DFT results

According to r2SCAN+rVV10, monoclinic C₁₃H₉N₃O₅ (P2₁) has an energy offset between the first and second valence bands of 0.00 eV.
According to r2SCAN, LuBiO3 (C2/c) has an energy offset between the first and second valence bands of 0.00 eV.
According to r2SCAN, trigonal CaZrTeO₆ (P3̄1c) has an energy offset between the first and second valence bands of 0.00 eV.
At the r2SCAN+rVV10 level, tetragonal Ag₂HgI₄ (I4̄) shows an energy offset between the first and second valence bands of 0.00 eV.
According to r2SCAN+rVV10, monoclinic RbLiYCl₅ (C2/c) has an energy offset between the first and second valence bands of 0.00 eV.
At the r2SCAN+rVV10 level, tetragonal Ba₅PtSe₄ (I4/mmm) shows an energy offset between the first and second valence bands of 0.00 eV.
At the r2SCAN level, scheelite-type AgReO₄ shows an energy offset between the first and second valence bands of 0.00 eV.
At the r2SCAN level, monoclinic Na₂Y₂SnS₆ (C2/m) shows an energy offset between the first and second valence bands of 0.01 eV.